Q: What does r²SCAN+rVV10 give for Mn2Ga2S5 (P-3m1)?
A: The V_zz at the Mn nucleus is 0.195 ×10²¹ V/m², the EFG asymmetry parameter η at the Mn site is 0.63, the Mn quadrupolar coupling constant C_Q (absolute value) is 1.56 MHz, the highest Mn NQR frequency is 0.438 MHz, the V_zz at the Ga nucleus is -6.35 ×10²¹ V/m² and the EFG asymmetry parameter η at the Ga site is 0.01.

Task: estimate the r²SCAN+rVV10 result for Na2BiPuSe4 (P2/m).
Answer: heat of formation -1.31 eV/atom

Q: What does r2SCAN give for LaYPdAg (Amm2)?
A: The average Bader volume per La atom is 23.9 Å³, the average Bader volume per Y atom is 18.1 Å³, the average Bader volume per Pd atom is 30.3 Å³ and the average Bader volume per Ag atom is 29.1 Å³.

Task: estimate the r²SCAN shifted to the HSE06 gap result for copper(I) hexafluorophosphate (Fm-3m).
Answer: refractive index n (λ → ∞) 1.39, optical permittivity ε_opt 1.95, n(589 nm) 1.41, V-number 50, direct optical absorption onset E_onset at 1 μm⁻¹ 3.90 eV and calculated blueshift of the absorption onset from the bandgap 0.42 eV